amorphous oxide of In and Zn in the atomic ratio 1:5, Zn atom (bonded to 5 O; 3.47 Å from the defect) at interstitial H (charge -1; as H on metal; nearest metals Zn at 1.7 Å, In at 1.9 Å, Zn at 2.7 Å, Zn at 2.8 Å and Zn at 3.0 Å) / HSE06 on r2SCAN geometries (remark: such values missed their lab check; a learned potential made the glass; usually not the lowest form at this charge; includes a lasting rearrangement of the glass; the sign means little, as η is near 1) / ⁶⁷Zn quadrupole coupling constant (C_Q) -12.1 MHz
amorphous Ga-Zn oxide (Ga:Zn = 1:5), Zn atom (bonded to 4 O; 2.92 Å from the defect) at interstitial H (charge -1; as a hydroxyl; nearest metals Zn at 2.5 Å, Zn at 2.6 Å, Zn at 2.7 Å, Zn at 2.8 Å and Zn at 2.9 Å) / r²SCAN (remark: such values missed their lab check; a learned potential made the glass; metals trap two of the electrons, and in HSE06 such forms are almost never as stable as charge +1; includes a lasting rearrangement of the glass) / ⁶⁷Zn quadrupole coupling constant (C_Q) 16.2 MHz / EFG asymmetry parameter η 0.36